{"compound": "ZrPd₂O₆", "space_group": "P3̄1m, #162", "method": "PBEsol", "remark": "doubtful", "average electron effective mass [m₀]": 0.81}
{"compound": "ordered Cs₀.₂₅K₀.₂₅Rb₀.₅BrF", "space_group": "Amm2, #38", "method": "r2SCAN", "average electron effective mass [m₀]": 1.41}
{"compound": "RaAl₂H₆", "space_group": "R3m, #160", "method": "HSE06", "average electron effective mass [m₀]": 0.60}
{"compound": "HfSi3C4", "space_group": "P-4m2", "method": "GLLB-SC", "average electron effective mass [m₀]": 0.38}
{"compound": "LiZn₂AlO₄", "space_group": "I4̄2m, #121", "method": "r2SCAN+D3(BJ)-ATM", "average electron effective mass [m₀]": 0.34}
{"compound": "RbTl₂TaO₄", "space_group": "Cm, #8", "method": "N12", "average electron effective mass [m₀]": 0.83}
{"compound": "LaSc₂InN₄", "space_group": "I4/mmm, #139", "method": "r2SCAN", "average electron effective mass [m₀]": 0.38}
{"compound": "CsNbS₃", "space_group": "Amm2, #38", "method": "r2SCAN", "remark": "doubtful: it relaxed to a cell whose proportions differ from the given one's by over 8%", "average electron effective mass [m₀]": 0.67}
{"compound": "Ca₂CdI₆", "space_group": "C2/m, #12", "method": "HLE17", "remark": "doubtful", "average electron effective mass [m₀]": 0.59}
{"compound": "ordered MgAl₀.₇₅Ga₀.₂₅AsO", "space_group": "P1, #1", "method": "PBEsol", "average electron effective mass [m₀]": 0.18}
{"compound": "HgBe2ZnS2Se2", "space_group": "Cmm2", "method": "HISS", "average electron effective mass [m₀]": 0.21}
{"compound": "ordered Na₁.₂₅Li₀.₇₅O", "space_group": "P4̄3m, #215", "method": "mBJ", "average electron effective mass [m₀]": 0.59}
{"compound": "RbCdAs", "space_group": "P4/nmm", "method": "LAK", "average electron effective mass [m₀]": 0.12}
{"compound": "ScSbSeTe₂", "space_group": "C2/m, #12", "method": "HSE06+D3(BJ)", "average electron effective mass [m₀]": 0.46}
{"compound": "Pb₄CdSe₂Te₃", "space_group": "R3m, #160", "method": "LDA", "average electron effective mass [m₀]": 0.15}
{"compound": "ScInS₂", "space_group": "R3m, #160", "method": "r2SCAN", "average electron effective mass [m₀]": 0.37}